Calculated properties

Within HSE06, Zn2HgBeTe2Se2 (P1) is found to have a calculated band gap of 1.88 eV.